{"compound": "stannite-type CZTSe", "method": "DFT (r2SCAN)", "N(E_F) including spin-orbit coupling [per eV per atom]": 0.00}
{"compound": "ZnBeGe₂N₄", "space_group": "I4̄, no. 82", "system": "beryllium vacancy defect (Vac_Be)", "method": "r2SCAN with HSE06 band edges", "remark": "further charges may be stable", "zero-phonon transition energy for electron capture by the q = -1 defect [eV]": 2.12, "reorganization energy for electron capture by the q = -1 defect [eV]": 0.23, "luminescence band maximum for radiative capture of an electron by the defect with charge -1 [eV]": 1.89, "PL FWHM (300 K, electron capture, initial charge -1) [eV]": 0.26}
{"compound": "BaCu2O3", "space_group": "Cmmm", "system": "(101) surface, ending in BaCu2O3 over BaCu2O3", "method": "DFT (r2SCAN)", "sphere-integrated magnetic moment of the topmost copper atoms [μB]": 0.27}
{"compound": "MgSn₅Te₆ (010)", "space_group": "C2/m, no. 12", "system": "Sn₂Te₂ termination above MgSnTe₂, from the bulk band edges", "method": "hybrid DFT (HSE06)", "conduction band minimum below the vacuum level [eV]": 4.12}
{"compound": "chromium(III) fluoride (011̄2)", "space_group": "R3̄c, no. 167", "system": "half a plane of F termination above F and Cr, from the bulk band edges", "method": "r2SCAN+U", "E_vac − E_VBM [eV]": 9.37}
{"compound": "α-alumina", "system": "gallium substitutional on aluminum paired with an oxygen vacancy defect (Ga_Al–Vac_O)", "method": "DFT (r2SCAN)", "lowest energy found relative to the nearest-neighbour configuration for defects 3.22 Å apart in charge state +2 [eV]": 0.23, "lowest energy found relative to the nearest-neighbour configuration for defects 3.43 Å apart in charge state +2 [eV]": 0.23, "lowest energy found relative to the nearest-neighbour configuration for defects 3.56 Å apart in charge state +2 [eV]": 0.19, "lowest energy found relative to the nearest-neighbour configuration for defects 3.86 Å apart in charge state +2 [eV]": 0.10, "lowest energy found relative to the nearest-neighbour configuration for defects 4.16 Å apart in charge state +2 [eV]": 0.14, "lowest energy found relative to the nearest-neighbour configuration for defects 4.33 Å apart in charge state +2 [eV]": 0.15}
{"compound": "CaMn₂As₂ (101̄1)", "space_group": "P3̄m1, no. 164", "system": "Mn termination above As", "method": "DFT (r2SCAN)", "mean tensile surface stress (τ_11 + τ_22)/2 [N/m]": 0.3}
{"compound": "Ba₆Pd₂Ga", "space_group": "Fmmm, no. 69", "method": "r2SCAN+rVV10", "spin polarization of the density of states at the Fermi level [%]": -9}
{"compound": "diamond-cubic germanium", "system": "interstitial tin diffusion, q=+2", "method": "hybrid DFT (HSE06)", "3D migration barrier [eV]": 1.30}
{"compound": "monoclinic zirconia", "system": "aluminum substitutional on zirconium paired with hydrogen in an interstitial position (Al_Zr–Hᵢ)", "method": "DFT (r2SCAN)", "E_b (energy cost of separating the pair) for (Al_Zr-Hᵢ)¹⁺ formed from Al_Zr⁰ + Hᵢ¹⁺ [eV]": 0.45, "E_b (energy cost of separating the pair) for (Al_Zr-Hᵢ)⁰ formed from Al_Zr¹⁻ + Hᵢ¹⁺ [eV]": 0.73, "E_b (energy cost of separating the pair) for (Al_Zr-Hᵢ)²⁻ formed from Al_Zr¹⁻ + Hᵢ¹⁻ [eV]": 0.06}
{"compound": "diamond-cubic silicon", "system": "interstitial iron diffusion, q=0, unpaired electrons: 2", "method": "RPA+ on r2SCAN's orbitals", "3D migration barrier [eV]": 0.78}
{"compound": "LaNiCuSi₂ (001)", "space_group": "P4/nmm, no. 129", "system": "Ni termination above 2 Si and, on the other side, La termination above Si", "method": "DFT (r2SCAN)", "averaged surface energy E_surf [J m⁻²]": 1.72, "mean tensile surface stress averaged over in-plane directions [N/m]": 1.1}
{"compound": "Ba₃Ru₂IrO₉ (101̄1)", "space_group": "R3̄m, no. 166", "system": "half a plane of BaO termination above Ba", "method": "DFT (r2SCAN)", "WF [eV]": 2.90}
{"compound": "BaErCuS₃", "space_group": "Cmcm, no. 63", "system": "neutral barium vacancy defect (Vac_Ba), barium chemical potential at its upper limit", "method": "DFT (r2SCAN)", "formation energy of the unrelaxed defect [eV]": 6.40, "change in total magnetization ΔM (4f moments not counted) [μB]": 0.0}
{"compound": "barium zinc pyrophosphate", "space_group": "P1̄, no. 2", "system": "zinc vacancy defect (Vac_Zn)", "method": "r2SCAN with HSE06 band edges", "E(1-/2-) - E_VBM [eV]": 2.62, "E_CBM - E(1-/2-) [eV]": 3.88}
{"compound": "BaPd₂S₄", "space_group": "P2₁/m, no. 11", "system": "neutral palladium vacancy defect (Vac_Pd), lattice site 2e, (x, y, z) = (0.52, 0.25, 0.01), at the Pd-rich chemical potential", "method": "DFT (r2SCAN)", "ΔE_f [eV]": 2.50}
{"compound": "MgZnSe2", "space_group": "R3m", "system": "interstitial Se, in the growth that favours it most", "method": "r2SCAN+rVV10 with HSE06 band edges", "defect formation energy at the valence band maximum (q = +2) [eV]": 1.07, "defect formation energy at the valence band maximum (q = +1) [eV]": 1.15, "defect formation energy at the valence band maximum (q = 0) [eV]": 1.68, "defect formation energy at the valence band maximum (q = -1) [eV]": 4.56, "defect formation energy at the valence band maximum (q = -2) [eV]": 7.31}
{"compound": "Mg2Si2AsP3", "space_group": "C2", "system": "P vacancy, site 4c at 0.25 0.26 0.71", "method": "r2SCAN with HSE06 band edges", "remark": "further charges may be stable", "ZPL energy for hole capture by the 0 charge state [eV]": 1.04, "reorganisation energy λ for hole capture by a centre of charge 0 [eV]": 0.31, "average vibrational quantum for hole capture by a center of charge 0 [meV]": 28, "lower-bound Huang-Rhys factor for capture of a hole by the defect with charge 0": 11.1, "classical barrier ΔE_b for non-radiative hole capture in the 0 charge state [eV]": 0.42, "luminescence band maximum for radiative capture of a hole by the defect with charge 0 [eV]": 0.72}
{"compound": "zinc-blende gallium arsenide", "system": "interstitial molybdenum diffusion, q=0", "method": "RPA+ on HSE06's orbitals", "remark": "If the spin changes on the way, to 4 unpaired electrons, the barrier in r2SCAN could be as low as 1.26 eV; If the spin changes on the way, to 4 unpaired electrons, the barrier in HSE06 could be as low as 1.27 eV; If the spin changes on the way, to 2 unpaired electrons, the barrier in r2SCAN in the smaller cell could be as low as 1.69 eV", "3D migration barrier [eV]": 2.13}
{"compound": "MgZn₂O₃ (010)", "space_group": "Cc, no. 9", "system": "MgZnO₂ termination above Zn₂O₂, from the bulk band edges", "method": "DFT (r2SCAN)", "conduction band minimum below the vacuum level [eV]": 3.76}
{"compound": "lithium tetrachloroaluminate (001)", "space_group": "P2₁/c, no. 14", "system": "2 Cl termination above Li, from the bulk band edges", "method": "hybrid DFT (HSE06)", "conduction band minimum below the vacuum level [eV]": 1.83}
{"compound": "Ba6Ni5O15", "space_group": "R32", "system": "(01-12) surface, ending in O (out of BaO) over O, Ni, O, 2 Ba (out of Ba2O) and 2 O", "method": "r2SCAN+U", "E_surf [J m⁻²]": 0.99}
{"compound": "Sr₇GeN₆ (100)", "space_group": "Pbcn, no. 60", "system": "Sr termination above Sr and N", "method": "DFT (r2SCAN)", "offset of the empty surface band minimum below the bulk CBM [eV]": 1.03, "mean tensile surface stress (τ_11 + τ_22)/2 [N/m]": 0.9}
{"compound": "CdIn₂GeAs₄", "space_group": "I4̄2m, no. 121", "system": "antimony substitutional on germanium (Sb_Ge), growth conditions giving the lowest defect formation energy", "method": "r2SCAN+rVV10 with HSE06 band edges", "formation energy (E_F = E_g/2) [eV]": 0.43}
{"compound": "W2FeB2", "space_group": "P4/mbm", "system": "neutral Fe vacancy, Fe-rich", "method": "DFT (r2SCAN)", "formation energy of the unrelaxed defect [eV]": 1.90, "change in total magnetic moment [μB]": 2.7}
{"compound": "bixbyite scandium oxide", "space_group": "Ia3̄, no. 206", "system": "interstitial beryllium diffusion, q=+2", "method": "hybrid DFT (HSE06)", "3D migration barrier [eV]": 1.78}
{"compound": "CaHfTi₂O₇", "space_group": "P1̄, no. 2", "system": "nitrogen substitutional on oxygen (N_O), site multiplicity 2, Wyckoff letter i, coordinates 0.07, 0.22, 0.79", "method": "hybrid DFT (HSE06)", "remark": "further charges may be stable", "E(3+/1+) - E_VBM [eV]": 1.96, "E_CBM - E(3+/1+) [eV]": 2.67, "E(1+/1-) - E_VBM [eV]": 2.10, "E_CBM - E(1+/1-) [eV]": 2.53}
{"compound": "YPS", "space_group": "Pnma", "system": "Br on S's site, site 4c at 0.49 0.25 0.69, in the growth that favours it most", "method": "r2SCAN with HSE06 band edges", "defect formation energy at the valence band maximum (q = +1) [eV]": -0.30, "defect formation energy at the valence band maximum (q = 0) [eV]": 0.59}
{"compound": "Li₂RhAl (110)", "space_group": "F4̄3m, no. 216", "system": "Li₂RhAl termination above Li₂RhAl", "method": "DFT (r2SCAN)", "E_surf [J m⁻²]": 1.18}
{"compound": "SmEr₃S₆ (001)", "space_group": "P2₁/m, no. 11", "system": "S termination above Er", "method": "DFT (r2SCAN)", "remark": "4f levels left out", "mean tensile surface stress (τ_11 + τ_22)/2 [N/m]": 0.8}
{"compound": "4H-silicon carbide", "system": "interstitial phosphorus diffusion, q=+3", "method": "hybrid DFT (HSE06)", "remark": "this method missed its lab check", "activation energy for migration in the (0 0 1) plane [eV]": 1.39}
{"compound": "Li3As", "space_group": "P63/mmc", "system": "(10-11) surface, ending in Li over 2 Li", "method": "DFT (r2SCAN)", "mean tensile surface stress (τ_11 + τ_22)/2 [N/m]": 0.3}